Ba3Al3SiGe2 (space group R32) / revPBE+D3(BJ) (remark: doubtful: it includes the strain energy of another functional's geometry) / energy of mixing from BaAlGe and BaAlSi in the P-6m2 structure -0.469 meV/atom